Q: What does HSE06 on r2SCAN geometries give for an In atom (bonded to 7 O; 3.87 Å from the defect) at an O vacancy holding one H (charge -1; as H on metal; the missing O was bonded to 2 In and 1 Zn; nearest metals In at 2.0 Å, In at 2.1 Å, Zn at 2.4 Å, Ga at 2.8 Å and Ga at 2.9 Å) in InGaZnO4 with an amorphous structure (remark: such values missed their lab check, which had only other elements; a learned potential made the glass; metals trap two of the electrons, and in HSE06 such forms are almost never as stable as charge +1)?
A: The ¹¹⁵In C_Q is 280 MHz.